First-principles data

| crystal | symmetry | functional | remark | result |
|---|---|---|---|---|
| Ca4AgSn3 | P4/mmm | r²SCAN | - | reflectance at 450 nm 54 %; reflectance at 550 nm 57 %; reflectance at 633 nm 59 %; reflectance at 650 nm 59 % |
| Ag1 Cs1 Pa1 Te3 | #11 | r2SCAN+rVV10 | - | volume 37.8 Å³/atom |
| K1 Rh1 Te2 | #166 | r2SCAN+rVV10 | - | in-plane (ab) hole effective mass 1.2 m_e; mh* (∥ c) 2.6 m_e |
| Ga1 Sn2 V2 | #64 | r²SCAN | metallic, and in good metals electrons carry most of the heat | Pugh ratio (K/G) 1.45; longitudinal elastic wave velocity (vl) 5.03 km s⁻¹; transverse sound velocity 3.01 km s⁻¹; Debye sound velocity vD 3.33 km s⁻¹; Debye temperature θD 380 K; minimum lattice thermal conductivity κ_min 0.90 W/(m·K) |